{"formula": "amorphous InGaZnO4 of low density (5.53 g/cm³)", "case": "O atom (bonded to 1 In and 2 Ga; 3.48 Å from the defect) at an O vacancy holding two H (charge +2; as one H on metal and a hydroxyl; the missing O was bonded to 2 In and 1 Zn; nearest metals In at 2.1 Å, In at 2.1 Å, Zn at 2.6 Å, Zn at 3.6 Å and Zn at 3.6 Å)", "xc": "r²SCAN", "remark": "such values missed their lab check; a learned potential made the glass", "quadrupole coupling C_Q of ¹⁷O [MHz]": 5.61, "field-gradient asymmetry η": 0.06}